Simulation summary

| Compound | Space group | Method | Shear elastic modulus [GPa] | Elastic modulus (E) [GPa] |
|---|---|---|---|---|
| MgMnTeO6 | P312 | r²SCAN+U | 78 | 196 |
| SrCa4Ni18 | R3m | DFT (r2SCAN) | 41 | 104 |
| K24Hg4BiAsTe10 | R3m | r²SCAN+rVV10 | 8 | 21 |
| CuAlBr4 (copper(I) tetrabromoaluminate) | Pna2_1 | r²SCAN+rVV10 | 9 | 23 |
| La3Ga3Al2O12 | Ia-3d | DFT (r2SCAN) | 86 | 220 |
| KBaPdTaO6 | R3m | r²SCAN+rVV10 | 62 | 162 |
| NbVO5 | P4/n | r²SCAN+rVV10 | 51 | 114 |
| NaYNiGa3 | I-4m2 | DFT (r2SCAN) | 22.7 | 59.4 |
| Sr2Mg3Se5 | R-3m | r²SCAN+rVV10 | 35 | 87 |
| β′-MoO3 | P21/c | DFT (r2SCAN) | 42 | 89 |
| NaTaSe2 | P-6m2 | r²SCAN+rVV10 | 44 | 109 |
| MgHf2ZnAl8 | Pmmm | DFT (r2SCAN) | 58 | 147 |
| BaCuScS3 | Cmcm | DFT (r2SCAN) | 39 | 98 |
| Cs5TlTa5VF36 | P-1 | DFT (r2SCAN) | 7 | 18 |
| Mn2InSbO6 | R3 | r²SCAN+U | 56 | 150 |
| Cs2Au3Si4O8 | P6/mmm | DFT (r2SCAN) | 21 | 53 |
| Zn2SnGeP4 | I-4 | DFT (r2SCAN) | 49 | 121 |
| RuGa3 | P42/mnm | DFT (r2SCAN) | 71 | 179 |
| ordered Rb0.5Li0.5Sn | P-1 | r²SCAN+rVV10 | 7 | 18 |
| half-Heusler MgPtSb | - | DFT (r2SCAN) | 38 | 102 |
| HgAl2SiO6 | P2_1/c | DFT (r2SCAN) | 65 | 169 |
| K6Fe6SnSi17O48 | P1 | r²SCAN+U | 22 | 59 |
| tetragonal YOF | P4/nmm | DFT (r2SCAN) | 57 | 150 |
| Sr5NiCu4 | Cmcm | DFT (r2SCAN) | 16 | 41 |
| NaAlSnP2 | R3m | r²SCAN+rVV10 | 28 | 70 |
| Ni4Al7Se2 | R-3m | DFT (r2SCAN) | 54 | 137 |
| SrCrO3 (strontium chromite) | P4/mmm | DFT (r2SCAN) | 120 | 297 |
| Ni3MnO4 | I4/mmm | r²SCAN+U | 95 | 245 |
| In3SbSe6 | C2/m | r²SCAN+rVV10 | 26 | 66 |
| Zr3Ge | P4_2/n | DFT (r2SCAN) | 57 | 147 |
| Sr5O4 | C2/m | r²SCAN+rVV10 | 45 | 111 |
| AgCr2As2S4 | R-3m | DFT (r2SCAN) | 18 | 49 |